First-principles data

formula; space group; system; theory; remark; result
LiYOS; P4/nmm; -; HSE; -; calculated electronic band gap 4.08 eV
Ta3PtN; Pm-3m; -; revTPSS; -; volume per atom 14.7 A^3/atom
TiW2Ga; P4/mmm; -; r²SCAN; -; ΔEf -0.05 eV per atom
AuInPd; F-43m; -; HSE; doubtful: the cell and its end members may not have kept one structure; mixing enthalpy with respect to Fm-3m AuIn2 and Fm-3m AuPd2 -278.0 meV/atom
bismuth niobate (BiNbO4); Cmc21; +2% equibiaxial strain in (001), other strain components zero; r²SCAN; -; "strain energy Es 9.709 meV/atom; direction-averaged in-plane stress σip (positive for tension) 5.410 GPa"
CuAg; Pmmn; -; PET-OMat-S (machine-learned potential); -; volume per atom 15.0 A^3/atom
SnGeP2; I-42d; -; SevenNet-l3i5 (machine-learned potential); doubtful: it relaxed to a cell whose proportions differ from the given one's by over 8%; volume per atom 24.6 A^3/atom
K2PbHfTe4; P2/m; -; GGA-PBEsol; doubtful: the gap is so narrow that the bands may be inverted; electron band mass 0.36 m_0